First-principles data

According to DFT-r2SCAN, diffusion of niobium-site aluminum via niobium vacancies in cubic Nb (Im$\bar{3}$m) (path: the lowest for long-range travel) (remark: an unconfirmed saddle) has an E$_{mig}$ of 0.79 eV. At the DFT-PBEsol level, diffusion of the Al vacancy in bulk CoAl (remark: the same calculation in r2SCAN missed its lab check; not relaxed in its magnetic state; a lower path may exist) shows an E$_{mig}$ of 2.36 eV. At the DFT-PBEsol level, diffusion of oxygen-site nitrogen via oxygen vacancies in argutite (GeO$_{2}$) (path: the lowest for long-range travel, charge +1) (remark: not checked against measurements) shows an E$_{mig}$ of 2.38 eV. According to DFT-HSE06, Al migration by the vacancy mechanism in zinc-blende GaP (F-43m) (path: the lowest for long-range travel, on Ga's site, paired with a vacancy of Ga, charge -3) (remark: not checked against measurements) has an E$_{mig}$ of 2.07 eV. At the HSE06 on r2SCAN geometries level, vacancy-mediated copper diffusion in trigonal Ta$_{2}$C (P$\bar{3}$m1) (substitutional on the Ta site, paired with V_Ta) (remark: not checked against measurements; a hybrid on so coarse a k-mesh is unreliable in a metal; activation energies built on it missed their lab check) shows an activation energy for migration within the (001) plane of 3.70 eV. At the HSE06 on r2SCAN geometries level, vacancy-mediated molybdenum self-diffusion in tetragonal Mo$_{2}$N (I4$_{1}$/amd) (diffusion of a constituent element) (remark: not checked against measurements; the host's order may not be its lowest; the perfect host can distort, which makes this less sure; a lower path may be missing; a hybrid on so coarse a k-mesh is unreliable in a metal; activation energies built on it missed their lab check) shows a migration barrier E$_{m}$ (∥ [100]) of 2.52 eV. According to DFT-PBEsol, chlorine hopping between interstitial positions in cassiterite (SnO$_{2}$) (path: the lowest for long-range travel along one line, charge +1) (remark: not checked against measurements) has an E$_{mig}$ of 0.30 eV. According to DFT-r2SCAN, hafnium hopping between interstitial positions in B4 ZnO (path: the lowest for long-range travel within one plane, charge +4) (remark: not checked against measurements) has an E$_{mig}$ of 1.96 eV, a migration volume (positive if pressure raises the barrier) of -0.5 Å^3, a slope of migration energy vs. tensile biaxial strain in the (001) plane of 102 meV/%, a lower limit over orientations of the slope of hopping barrier versus tensile strain, uniaxial loading along [100] of 3 meV/% and an upper limit over orientations of the slope of hopping barrier versus tensile strain, uniaxial loading along [100] of 43 meV/%. At the DFT-PBEsol level, interstitial aluminum (Al$_\text{i}$) in tetragonal Re$_{2}$Al (I4/mmm) (remark: the same calculation in r2SCAN missed its lab check on diffusion in compounds; a lower path may exist) shows a basal-plane migration energy of 0.14 eV, an E$_{a}$ for diffusion in the a–b plane, formation energy included, stoichiometric material at 300 °C of 7.56 eV, a diffusion barrier within the basal plane with the lowest metastable state along the pathway as the energy zero of -0.03 eV, a migration barrier along c of 1.15 eV, an activation energy for diffusion along c (formation + migration), stoichiometric crystal at 300 °C of 8.57 eV and a diffusion barrier along [001] with the lowest metastable state along the pathway as the energy zero of 0.98 eV. At the RPBE level, the silicon adatom on the hafnium/silicon-terminated (001) face of C49-type HfSi$_{2}$ (unreconstructed) (remark: the same calculation in r2SCAN missed its lab check on pure metals' adatoms; this ideal face wouldn't be stable in equilibrium) shows a migration energy E$_{m}$ for motion along [100] of 0.52 eV and a hopping barrier along [100] measured from the deepest metastable state on the hop path of 0.09 eV. At the RPBE level, diffusion of the Co self-interstitial along the coincidence interface of Si-terminated CoSi2(111) with Ru(0001) (commensurate 7:13 supercell, rotated 5.2°, with Ru strained 2%/2%) (remark: the same calculation in r2SCAN missed its lab check; an idealized interface) shows a ΔE$_{m}$ ([$\bar{1}$01]) of 2.25 eV, a ΔE$_{m}$ ([1$\bar{2}$1]) of 2.25 eV, a minimum migration barrier over directions, relative to the bulk value of -0.08 eV and a migration barrier in the easiest direction minus the bulk's, plus the segregation energy of -0.47 eV. At the DFT-r2SCAN level, interstitial scandium (Sc$_\text{i}$) in cubic ScAl (Pm$\bar{3}$m) (remark: this method missed its lab check on diffusion in compounds; its lowest form is Sc on Al's site plus Al interstitial; a lower path may exist; uses lower magnetic states in which it wasn't relaxed) shows an E$_{mig}$ of 1.28 eV, an activation enthalpy of diffusion, ΔH$_{f}$ + ΔH$_{m}$, at stoichiometry and 300 °C of 5.09 eV and an E$_{m}$ relative to the lowest metastable minimum on the path of 0.87 eV. According to rev-vdW-DF2, diffusion of the Si self-interstitial in bulk tetragonal MoSi2 (remark: the same calculation in r2SCAN missed its lab check) has an E$_{mig}$ of 0.37 eV. At the DFT-HSE06 level, lithium hopping between interstitial positions in monoclinic InGaZnO$_{4}$ (P2/m) (with its cations ordered, path: the lowest for long-range travel along one line, charge +1) (remark: not checked against measurements) shows an E$_{mig}$ of 0.29 eV. According to PBEsol on r2SCAN geometries, vacancy-mediated tungsten diffusion in hexagonal Ti$_{5}$Si$_{3}$ (P6$_{3}$/mcm) (substitutional on the Ti site, paired with V_Ti) (remark: not checked against measurements; activation energies built on it missed their lab check) has a migration barrier E$_{m}$ (∥ [001]) of 3.11 eV, an upper limit on the migration energy for diffusion in all three dimensions of 4.38 eV and a highest saddle-point energy for solute jumps, relative to the most stable solute–vacancy pair of 2.90 eV. According to RPBE on r2SCAN geometries, Co migration by the vacancy mechanism in ZrN (Fm-3m) (on Zr's site, paired with a vacancy of Zr) (remark: not checked against measurements; activation energies built on it missed their lab check) has a 3D migration barrier of 2.51 eV and a highest saddle-point energy for solute jumps, relative to the most stable solute–vacancy pair of 0.42 eV. According to RPBE, a surface Ta vacancy on Si/Ta-terminated Ta$_{2}$Si(110) (CuAl$_{2}$ structure) (bulk-terminated, minimum-surface-energy termination) (remark: the same calculation in r2SCAN missed its lab check on pure metals' adatoms; a lower path may exist; this ideal face wouldn't be stable in equilibrium) has a diffusion barrier E$_{m}$ perpendicular to [001] of 4.70 eV. At the DFT-r2SCAN level, interstitial gold (Au$_\text{i}$) in monoclinic AuAl (P2$_{1}$/m) (angle between the a and c axes of 92°) (remark: this method missed its lab check on diffusion in compounds) shows an E$_{m}$ across (100) of 0.99 eV, an E$_{a}$ for diffusion across (100) (formation + migration), stoichiometric crystal at 300 °C of 2.82 eV, a migration energy along the b axis of 0.45 eV, an activation energy Q for diffusion ∥ b, defect formation energy plus migration barrier, stoichiometric compound at 300 °C of 2.29 eV, an E$_{m}$ (∥ b) from the lowest metastable minimum on the path of 0.35 eV and an E$_{m}$ across (001) of 1.05 eV. At the PBEsol on r2SCAN geometries level, germanium hopping between interstitial positions in tetragonal Ti$_{2}$N (P4$_{2}$/mnm) (remark: not checked against measurements; a lower, disordered structure isn't counted) shows a migration barrier E$_{m}$ (∥ [001]) of 0.21 eV, a 3D migration barrier of 3.04 eV, a dissolution energy of Ge at the rate-limiting saddle point (reference: bulk germanium) of 3.56 eV, a true interstitial energy above the ground-state configuration on a host lattice site of 0.00 eV and an interstitial migration energy E$_{m}$ along a path that never takes a substitutional site of 0.21 eV. At the DFT-r2SCAN level, intergranular nickel vacancy transport in CsCl-type NiAl along the Σ3 (111)[1$\bar{1}$0] symmetrical tilt boundary (remark: not checked against measurements) shows a ΔE$_{m}$ ([1$\bar{1}$0]) of 2.25 eV, a ΔE$_{m}$ ([11$\bar{2}$]) of 2.25 eV, a minimum migration barrier over directions, relative to the bulk value of -0.54 eV and a migration barrier in the easiest direction minus the bulk's, plus the segregation energy of -0.74 eV. According to RPBE, a vacant zirconium site (VZr) in orthorhombic ZrAl (Cmcm) (remark: the same calculation in r2SCAN missed its lab check on diffusion in compounds; its lowest form is Al vacancy plus Al on Zr's site) has an a-axis diffusion barrier of 1.55 eV, an activation energy for diffusion along a (formation + migration), stoichiometric crystal at 300 °C of 4.19 eV, an activation energy for a-axis migration, measured from the lowest-lying metastable configuration on the path of 1.42 eV, a migration energy along the b axis of 2.11 eV, an activation energy Q for diffusion ∥ b, defect formation energy plus migration barrier, stoichiometric compound at 300 °C of 4.75 eV and an E$_{m}$ (∥ b) from the lowest metastable minimum on the path of 1.98 eV. According to RPBE on r2SCAN geometries, vacancy-mediated lithium diffusion in cubic CoSi$_{2}$ (Fm$\bar{3}$m) (substitutional on the Si site, paired with V_Si) (remark: not checked against measurements; an upper bound; a lower path may be missing; activation energies built on it missed their lab check) has a 3D migration barrier of 1.42 eV and a highest saddle-point energy for solute jumps, relative to the most stable solute–vacancy pair of 0.92 eV. According to DFT-PBEsol, helium hopping between interstitial positions in β-Ga$_{2}$O$_{3}$ (path: the lowest for long-range travel along one line, charge 0) (remark: not checked against measurements) has an E$_{mig}$ of 0.56 eV, a migration volume (positive if pressure raises the barrier) of 2.2 Å^3, a slope of migration energy vs. tensile biaxial strain in the (001) plane of -39 meV/% and a strain derivative of the migration barrier for uniaxial stress along [100] (tensile strain positive) of -17 meV/%. According to DFT-r2SCAN, Rh on Si's site paired with one Si vacancy in RhSi (P213) (remark: this method missed its lab check on diffusion in compounds) has an E$_{mig}$ of 0.97 eV and an activation enthalpy of diffusion, ΔH$_{f}$ + ΔH$_{m}$, at stoichiometry and 300 °C of 3.92 eV. At the RPBE level, the Si vacancy on Si-terminated MnP-type IrSi(011) (ideal cut, lowest-energy termination) (remark: the same calculation in r2SCAN missed its lab check on pure metals' adatoms; the perfect crystal would probably distort at 0 K; a lower path may exist; the crystal distorts easily, so it may depend on the cell) shows a migration energy E$_{m}$ for motion along [100] of 2.38 eV. At the optB86b-vdW on r2SCAN geometries level, vacancy-mediated iridium self-diffusion in tetragonal IrO$_{2}$ (P4$_{2}$/mnm) (diffusion of a constituent element) (remark: not checked against measurements; a lower path may be missing; activation energies built on it missed their lab check) shows a 3D migration barrier of 4.52 eV. At the DFT-PBEsol level, magnesium hopping between interstitial positions in 4H-SiC (path: the lowest for long-range travel within one plane, charge +2) (remark: not checked against measurements) shows an E$_{mig}$ of 2.38 eV, a migration volume (positive if pressure raises the barrier) of 4.0 Å^3, a slope of migration energy vs. tensile biaxial strain in the (001) plane of 86 meV/%, a lower limit over orientations of the slope of hopping barrier versus tensile strain, uniaxial loading along [100] of 19 meV/% and an upper limit over orientations of the slope of hopping barrier versus tensile strain, uniaxial loading along [100] of 60 meV/%. According to PBEsol on r2SCAN geometries, Co migration by the vacancy mechanism in Cu (Fm-3m) (on Cu's site, paired with a vacancy of Cu) (remark: not checked against measurements) has a 3D migration barrier of 1.05 eV, a highest saddle-point energy for solute jumps, relative to the most stable solute–vacancy pair of 1.05 eV and a solute–vacancy binding enthalpy at 0 K (positive when the pair is bound) of 0.04 eV. At the DFT-r2SCAN level, diffusion of gold-site titanium via gold vacancies in cubic Au (Fm$\bar{3}$m) (path: the lowest for long-range travel) shows an E$_{mig}$ of 1.02 eV. According to DFT-r2SCAN, diffusion of the pair of substitutional Fe and a vacancy on Ti sites in bulk rock-salt TiN (remark: not checked against measurements) has an E$_{mig}$ of 3.23 eV. According to DFT-r2SCAN, the zirconium vacancy on the aluminum/zirconium-terminated (100) face of L1_2-ordered Zr$_{3}$Al (lowest-energy displacement pattern found for the top atoms in the termination's own unit cell) (remark: this method missed its lab check on pure metals' adatoms; uses lower magnetic states in which it wasn't relaxed) has an energy barrier to migration of 2.05 eV and a diffusion activation energy including the defect formation energy, for the stoichiometric crystal at 300 °C of 3.52 eV. At the DFT-PBEsol level, Si–vacancy pair on the Zr sublattice in orthorhombic ZrSi$_{2}$ (Cmcm) (remark: the same calculation in r2SCAN missed its lab check on diffusion in compounds; a lower path may exist) shows an a-axis diffusion barrier of 3.08 eV, an activation energy for diffusion along a (formation + migration), stoichiometric crystal at 300 °C of 6.16 eV, an activation energy for a-axis migration, measured from the lowest-lying metastable configuration on the path of 3.08 eV, a migration energy along the b axis of 5.28 eV, an activation energy Q for diffusion ∥ b, defect formation energy plus migration barrier, stoichiometric compound at 300 °C of 8.35 eV and an E$_{m}$ (∥ b) from the lowest metastable minimum on the path of 5.28 eV.